amorphous-phase InGaZnO₄, O atom (bonded to 3 In and 1 Zn; 2.76 Å from the defect) at an O vacancy holding two H (charge 0; as two H on metals; the missing O was bonded to 3 In and 1 Zn; nearest metals In at 2.1 Å, In at 2.3 Å, Zn at 2.3 Å, In at 2.4 Å and Zn at 2.9 Å)
functional: r²SCAN
remark: not checked against measurements; a learned potential made the glass; includes a lasting rearrangement of the glass; with the core hole its sign may differ
initial-state chemical shift of the O 1s binding energy from its mean in the defect-free film: 0.19 eV
initial-state oxygen 1s core-electron binding energy minus that of the same atom without the defect: 0.32 eV

Mo(C₆H₆)₂ on a-SiO₂ with 2.1 Me3SiO and 2.1 OH per nm², molecular adsorption, coverage 0.69 nm⁻²
functional: HSE06-D3//r2SCAN+rVV10
remark: not checked against measurements; one small patch, and a learned potential made the glass; the surface is metastable, as it has a lower form
E_slab+ads − E_slab − E_ads,free: -0.94 eV